IrAg2Cu3 (P2/m) was studied in SevenNet-l3i5 (machine-learned potential) (remark: without LO-TO splitting), where its top optical phonon equals 215 cm-1.